Simulation summary

We ran DFT (LDA) on Al0.67Sc0.33N (wurtzite), Y content 12.5% of cation sites (stress-free, one quasi-random Al26Sc16Y6N48 cell, single domain) (remark: not checked against measurements) and found that its piezoelectric constant e33 is 3.19 C/m², its piezoelectric constant e31 is -0.88 C/m², its piezoelectric constant e15 is -0.25 C/m² and its piezoelectric constant e31,f of a clamped film is -3.51 C/m².
When polar Pca2₁ HfO2 with cation-site fractions of 6.25% Si and 6.25% Ce (stress-free, one quasi-random Hf28Si2Ce2O64 cell, single domain, axis 1 the long one and 3 along the polarization as counted from fluorite) is calculated with r2SCAN+rVV10 (remark: not checked against measurements), the piezoelectric constant e33 is -2.07 C/m², the piezoelectric constant e31 is -1.98 C/m², the piezoelectric constant e32 is -1.96 C/m², the piezoelectric constant e15 is -0.27 C/m² and the piezoelectric constant e24 is 0.72 C/m².
We ran DFT-PBEsol on (Mg, W)-codoped w-GaN with Mg on 6.25% and W on 2.08% of cation sites (stress-free, one quasi-random Ga44Mg3WN48 cell, single domain) (remark: not checked against measurements) and found that its piezoelectric constant e33 is 0.83 C/m², its piezoelectric constant e31 is -0.44 C/m², its piezoelectric constant e15 is -0.28 C/m² and its piezoelectric constant e31,f of a clamped film is -0.66 C/m².
When ZrO2 in the polar orthorhombic Pca2_1 phase ((111) film at -3% biaxial strain, single domain, axis 1 the long one and 3 along the polarization as counted from fluorite) is calculated with DFT-r2SCAN (remark: not checked against measurements), the piezoelectric constant e33 is -2.42 C/m², the piezoelectric constant e31 is -1.33 C/m², the piezoelectric constant e32 is -2.28 C/m², the piezoelectric constant e15 is -0.16 C/m² and the piezoelectric constant e24 is 0.81 C/m².